First-principles data

Calculations on Tl₂O (R3̄m) with r2SCAN+rVV10 and r2SCAN yield a strongest IR peak position of 151 1/cm, an absolute infrared intensity of the most intense band of 1179 km/mol, a sum of infrared (IR) band intensities of 2015 km/mol and a highest polar LO phonon frequency of 389 1/cm. Calculations on FeCo₄Ni₄ (I4/mmm) with GGA-PBEsol yield a bulk resistivity at room temperature of 2.2 micro-ohm cm. Calculations on CuAlBr₄ (P4̄2c) with r2SCAN and r2SCAN+rVV10 yield a refractive index n⊥ for polarisation normal to c of 1.857 and a refractive index for light polarized along the c axis of 1.903. With r2SCAN meta-GGA, we obtain for Ca₄YO(BO₃)₃ (Cm) (remark: signs depend on the cell's orientation) a piezo constant e31 of 0.38 C/m², a piezo constant e32 of 0.52 C/m², a piezo constant e33 of -0.14 C/m² and a piezo constant e35 of -0.08 C/m². Calculations on BaAg₂SiTe₂Se₂ (C2) with r2SCAN+rVV10 and r2SCAN yield an isotropic average of the electronic dielectric tensor of 7.59. Calculations on NaLiB4O7 (Fdd2) with r2SCAN meta-GGA yield a powder SHG coefficient of 0.19 pm/V, a maximum SHG coefficient d for parallel pump and harmonic polarizations of 0.35 pm/V and a nonlinear optical Miller delta δM of 0.057 pm/V. With r2SCAN meta-GGA, we obtain for Sn2P2S6 (Pc) (remark: signs depend on the cell's orientation) a piezo constant e31 of 0.12 C/m², a piezo constant e32 of 0.25 C/m², a piezo constant e33 of 0.93 C/m² and a piezo constant e35 of 0.17 C/m². With r2SCAN meta-GGA, we obtain for CuMg2GaS4 (I-42m) a pressure coefficient of the highest-frequency mode of 9.4 cm-1/GPa, a Grüneisen constant of the highest-frequency vibration of 1.75, a lowest mode gamma of vibrations at 50 cm-1 or higher of -0.4 and a bulk modulus B of 70 GPa. Calculations on p-type carriers in SrAl₂Ge₂ (P3̄m1) with HSE06+SOC yield a thermopower at 900 K for a doping level of 1e+18 cm⁻³ of -84 μV/K, a thermopower at 900 K for a doping level of 1e+19 cm⁻³ of -78 μV/K, a thermopower at 900 K for a doping level of 1e+20 cm⁻³ of -2 μV/K and a thermopower at 900 K for a doping level of 1e+21 cm⁻³ of 77 μV/K. With r2SCAN meta-GGA, we obtain for PtIn₆Ge₂O₉ (Fm3̄m) a dominant Raman mode frequency of 238 1/cm, an area percentage of the strongest Raman peak of 27, a Raman scattering efficiency of the most intense mode of 340 ×10⁻⁹ per cm per sr, a sum of the scattering efficiencies of all Raman lines of 1300 ×10⁻⁹ per cm per sr and an isotropic average of the electronic dielectric tensor of 6.33. Calculations on Hf₆Al₂N (Fm3̄m) with r2SCAN meta-GGA yield a relative increase in electrical resistivity with temperature at room temperature of 0.36 % per K, a ρ(77 K) of 42 micro-ohm cm, a ρ_wire (8 nm, 300 K, best of three axes) of 250 micro-ohm cm, a current-weighted electron mean free path at room temperature of 1.1 nm, a Drude relaxation time at room temperature of 4.0 fs and an electron thermal conductivity ke at room temperature (WF law) of 3.2 W/m-K. With r2SCAN meta-GGA, we obtain for MgGaCrS₄ (Imma) a pressure coefficient of the highest-frequency mode of 6.1 cm-1/GPa, a Grüneisen constant of the highest-frequency vibration of 1.32, a lowest mode gamma of vibrations at 50 cm-1 or higher of -0.5 and a bulk modulus B of 85 GPa. Calculations on Ba(OH)Br·2H₂O (P4/nmm) with r2SCAN+rVV10 yield a maximum phonon frequency of 3839 1/cm, a mean phonon frequency of 944 1/cm, an equivalent Debye temperature for the first phonon frequency moment of 1811 K, a largest frequency gap in the phonon band structure of 1049 1/cm, a zero-point energy of 175.6 meV atom⁻¹ and an isochoric specific heat capacity (298 K) of 0.506 kJ/(kg K). With HSE06 hybrid DFT, we obtain for Ca₂VWO₆ (P2₁/c) an electronic part of the relative permittivity (εel) of 6.98, a refractive index of 2.64, a birefringence Δn of 0.078, a sub-gap reflectivity R of 0.203 and an optical polarizability of 18.5 Å³ per formula unit. Calculations on Al5C3N (P63/mmc) (at 600 K) with r2SCAN meta-GGA yield an ω at 50% κph accumulation (100 nm grains) of 216 1/cm and an ω at 90% κph accumulation (100 nm grains) of 460 1/cm. With r2SCAN meta-GGA, we obtain for ordered CaTiGe₀.₂₅Si₀.₇₅O₅ (P1) (remark: signs depend on the cell's orientation) a piezo constant e11 of -0.03 C/m², a piezo constant e12 of 1.06 C/m², a piezo constant e13 of 0.26 C/m², a piezo constant e14 of 0.06 C/m², a piezo constant e15 of -0.03 C/m² and a piezo constant e16 of -0.65 C/m².